DFT results

compound; theory; remark; log10 of the forward rate coefficient in s⁻¹ at 200 °C; log10 of the forward rate coefficient in s⁻¹ at 300 °C; log10 of the forward rate coefficient in s⁻¹ at 400 °C; reactive sticking coefficient at 300 °C (log10)
AlH(CH3)I(ads) → Al(CH3)I(ads) + H(ads) on Al-terminated Al3Ta(110); harmonic transition-state theory on rev-vdW-DF2; this method missed its lab check on barriers; 7.0; 8.2; 9.1; 0.0